At the PBEsol ΔSCF on r2SCAN+rVV10 geometries level, an O atom (in C9H17N2O3Zr; bonded to H and O; accepting an H bond from O, donating an H bond to O) of the adsorbed product of the step O-Zr(C5H5)(NMe2)2* + O3 → O-Zr(C5H5)(NMe2)(NMeCH2-OOOH)* (earlier: ZrCp(NMe2)3 binds at O-H and loses NMe2 as HNMe2) on low-cristobalite SiO2 (101) facet terminated by single silanols at 4.9/nm² (coverage 0.61 per nm²) (remark: its lab check passed, but had no case like this; the product may have lower forms; less sure, as electrons probably drifted into a level that the hole pulls down) shows a core-level O 1s binding energy (from the vacuum level of the adsorbate-free surface, calibrated to one measured line) of 539.10 eV and a core-level O 1s binding-energy shift (relative to the substrate's own line) of 1.16 eV.
At the B3LYP-D4/C-PCM level, the second transition state in the aqueous oxidation of the Ge-H bond of GeH(SiH3)F-H (a cluster model of SiGe) by peracetic acid (3 further explicit waters, etchant at 1 mol/L, multistep oxidation; at this point: Ge-O forms, H-O forms, Ge-H breaks and O-O breaks) shows a Ge-H distance (bond to the leaving group) of 1.633 Å, a magnitude of the imaginary frequency of 784 cm-1, a Ge-O distance (forming bond) of 2.996 Å and an angle between the forming bond and the bond to the leaving group of 6 degrees.
According to LAK on r2SCAN geometries, a Zn atom (bonded to 5 O; to 4 O without the defect; 2.57 Å from the defect) at interstitial H (charge +1; as a hydroxyl; nearest metals Ga at 2.3 Å, Zn at 2.5 Å, Zn at 2.6 Å, Ga at 2.6 Å and Zn at 2.8 Å) in a-InGaZnO4 model prepared by cooling at 270 K/ps (remark: such values missed their lab check; a learned potential made the glass; includes a lasting rearrangement of the glass) has a quadrupole coupling C_Q of ⁶⁷Zn of -31.0 MHz.
According to ωB97M-V//r2SCAN+rVV10, the etch step (*Si)2SiF2 + H2O(g) → (*Si)SiF2(OH) + *SiH (H2O breaking the Si-Si back bond; once the site has reacted with 1 HF) on Si(111), with one H on each top Si atom (1.15 nm² cell) (remark: r2SCAN+rVV10 missed its lab check on barriers) has an activation barrier (from the adsorbed state) of 1.35 eV, a transition-state energy (relative to the separated reactants) of 1.13 eV, a reverse barrier of 2.00 eV and an overall barrier (largest rise from any state to a later one) of 1.35 eV.
According to r2SCAN on HSE06 geometries, Ti on Hf's site in HfZrO4 (Pc) (polar orthorhombic phase, Hf and Zr in alternate (001) planes, charge -1, spin 1/2, about C1 symmetry, nucleus: Zr with 7 O at 2.05 to 2.25 Å, 3.42 Å from the atom with the most spin) (remark: hardly checked against measurements for such a metal; the isotropic part lacks core polarization; in a test radical the isotropic part was over 25% off the all-electron value) has an axial ⁹¹Zr hyperfine coupling b (A∥ = a + 2b) of 0.21 MHz.
According to rev-vdW-DF2, cyclo-CCCH2CHCHCHCH2CH adsorbed on Rh(111) (remark: this method missed its lab check) has a formation energy (against CH4(g) and H2(g)) of 7.09 eV.
According to r2SCAN with spin–orbit coupling, hexagonal Au2InGa2 (#194) (r2SCAN structure) has a mean Fermi velocity of 10.3 ×10⁵ m/s.
According to BEEF-vdW on rev-vdW-DF2 geometries, an ordered monolayer of the silanetriol C8H20O3Si (O-H* + R-Si(OH)3 → O-Si(OH)2R* + H2O, R = octyl) on hydroxylated α-Al2O3(0001) (15.3 bridging OH/nm²) (3.41 molecules per nm², 2 per cell) (remark: not checked against measurements; the silanes aren't cross-linked) has a reaction energy per molecule (from the uncoated surface and the gas, negative if favourable) of -0.45 eV.
According to PBE0-D3(BJ)//ωB97X-D3(BJ), the unimolecular decomposition of SiHClBrI(g) to SiHClI(g) and Br(g) (remark: not checked against measurements) has a bond dissociation energy at 0 K of 3.78 eV.
At the r2SCAN+rVV10 level, perovskite SrTiO3 with 1 Si for Ti in 4 formula units (stress-free, space group P4/m, pseudocubic axes a ≤ b ≤ c) (remark: not checked against measurements) shows a lattice constant a of 3.831 Å, a lattice constant b of 3.831 Å, a lattice constant c of 3.843 Å, a volume per formula unit of 56.40 Å³ and a mean bond angle at the anions that join octahedra of 176.6 degrees.
At the ωB97X-D3(BJ) level, gaseous AlF3(C2H4)⁻ (doublet, rearranged, anion of: (ethylene)trifluoroaluminium) shows a shortest Al-F distance of 1.707 Å and a shortest Al-C distance of 2.017 Å.
According to DFT-HSE06, a Ga atom (bonded to 1 H at 1.65 Å and 3 O at 1.79 to 1.89 Å; bonded to the added H; 0.6 Å into the amorphous InGa3Zn2O8 from the interface) at an O vacancy with added 2 H (charge +2; 0.9 Å into the amorphous InGa3Zn2O8 from the interface) in a stack of amorphous InGa3Zn2O8 capped with amorphous Al2O3 (remark: one small model of the interface; includes a wider rearrangement of the stack) has an intrinsic-atomic-orbital (IAO) charge of Ga (ground state) of 0.96 e.
According to r2SCAN+rVV10, the reaction ZrCl3* + F* + SiCl4(g) → ZrCl4* + SiFCl3(g) at a top Zr atom (originally bonded to 6 F) on (-111)-oriented β-ZrF4 surface (1.80 nm² cell) (remark: not checked against measurements; a state may be metastable) has a reaction energy of the ligand's uptake of 0.21 eV.
At the ωB97M-V/SMD//B3LYP-D4 level, the first transition state in the aqueous cleavage of the Si-O bond of Si-OH at a corner of the cube Si8O12, whose other corners bear H (a cluster model of SiO2) by HF with H3O⁺ (3 further explicit waters, etchant at 1 mol/L, its parts already together, associative path; at this point: Si-F forms and 2 H transfers) shows a Si-O Wiberg bond order (bond to the leaving group) of 0.70, an intrinsic atomic orbital charge on the central Si of 1.92 e, an intrinsic atomic orbital charge on the leaving O of -0.84 e and a Si-F Wiberg bond order (forming bond) of 0.26.
At the DFT-HSE06 level, a +2 charged peroxide defect (self-trapped holes) in amorphous indium gallium zinc oxide (In:Ga:Zn = 2:1:2) (on atoms within a few Å of an O site at the top of the valence band, originally bonded to Zn at 1.98 Å, In at 2.13 Å, In at 2.14 Å) (remark: a learned potential made the glass; not checked against measurements, and a related check on crystals missed; a single hole may be bound too weakly; one site in one model; includes a lasting rearrangement of the glass) shows an effective correlation energy U of -0.88 eV.
At the LC-ωPBE level, a near-interface Ga dangling bond with three N back-bonds at Al2O3/Al0.25Ga0.75N(0001) (0.9 Å into the Al0.25Ga0.75N from interface 1, the Ga face, (0001), of Al0.25Ga0.75N against Al2O3, total charge 0, reaction: Ga• + NH3 → Ga-NH2 + H) (remark: one path at one site in one model; the released atom ends up bonded, not free; not checked against measurements) shows a reverse barrier of 0.44 eV.
According to DD-r2SCAN, In_Ga in zincblende gallium monophosphide (#216) (in its lowest form at each charge) (remark: not checked against measurements) has an isotropic principal value of the elastic dipole (positive if it expands the crystal) (charge 0) of 5.6 eV.
At the ωB97M-V//r2SCAN+rVV10 level, the etch step (*Ge)(*GeH)(*Si)SiH + HCl(g) → (*Ge)(*GeH)(*Si)SiCl + H2(g) (HCl replacing H) on H-terminated Si0.5Ge0.5(100)-(2×1) surface with one H per dimer atom (at a site where one Si atom starts bonded to H at 1.49, Si at 2.36, Ge at 2.40, Ge at 2.45 Å, 1.22 nm² cell) (remark: not checked against measurements; one random arrangement of the alloy) shows an adsorption energy before reaction (negative if bound) of -0.18 eV, a reaction energy (from the separated reactants to the separated products) of -0.81 eV, a reaction energy (from the separated reactants to the adsorbed products, before desorption) of -0.86 eV and a desorption energy of the gaseous product of 0.05 eV.
At the LAK with a full core hole on r2SCAN geometries level, an O atom (neighbours Ga at 1.84 Å (which has 4 O), Zn at 1.95 Å (4 O), Ga at 1.98 Å (5 O)) in amorphous In-Ga-Zn-O (In:Ga:Zn = 1:2:1) (defect-free, quenched sample 4, 1 eV broadening, energy scale calibrated to ZnO's measured peak) (remark: not checked against measurements; a learned potential made the glass) shows a peak cross-section of the O K-edge absorption (1st of 4 peaks) of 1.36 Mb, a peak cross-section of the O K-edge absorption (2nd of 4 peaks) of 0.56 Mb, a peak cross-section of the O K-edge absorption (3rd of 4 peaks) of 0.61 Mb and a peak cross-section of the O K-edge absorption (4th of 4 peaks) of 0.38 Mb.
At the DFT-r2SCAN level, t-HfO2:Ca (P42/nmc) with 6.25% Ca on the cation sublattice and 3.12% charge-compensating V_O on the O sublattice (clamped to the polar phase's (111) plane at 0% biaxial strain, in its own lowest orientation, one quasi-random Hf30Ca2O62 cell) (remark: not checked against measurements; the tetragonal cell is distorted, and is tetragonal only on average) shows a mean optical permittivity of 4.60.
At the PBE0-D3(BJ)//ωB97X-D3(BJ) level, the gas-phase reaction HfCpCl3 + Si(OH)(NH2)3 → Hf(OSi(NH2)3)Cl3 + CpH (second reactant: a molecular model of a silanol on nitride; surface modeled: silicon nitride) (remark: not checked against measurements; another of the model's groups binds in the highest saddle, which may lie too low) shows an activation enthalpy at 298 K (from separated reactants, singlet path) of 9.0 kJ/mol.
According to HISS, oxygen interstitial (O_i) in a-In-Ga-Zn-O with In:Ga:Zn = 3:2:1 (at a site where it rests at charge 0 as a peroxide ion, with O bonded to In at 2.12 Å, In at 2.18 Å, and O bonded to In at 2.19 Å, In at 2.25 Å, Fermi level at the conduction band minimum, against ½O2) (remark: a learned potential made the glass; not checked against measurements, and a related check on crystals missed; a single hole may be bound too weakly; one site in one model; includes a lasting rearrangement of the glass) has a formation energy (charge -1) of -0.08 eV.
According to LAK + defect scattering theory, off-center P on W's site in tetragonal WSi2 (tungsten silicide) (#139) (remark: not checked against measurements; only the initial slope, as a whole at.% may add far less) has a residual resistivity in the dilute limit (averaged over directions) of 129 μΩ cm per at.%.
According to r2SCAN+rVV10 on rescaled rev-vdW-DF2 geometries, W(100) with one W atom 3.1 Å below the surface replaced by Hf (remark: the same calculation in rev-vdW-DF2 missed its lab check on pure metals) has a substitution energy (Hf taken from solid Hf, W returned to solid W) of -0.20 eV and a segregation energy (from the like site 4.6 Å deep, negative if this site is favored) of -0.39 eV.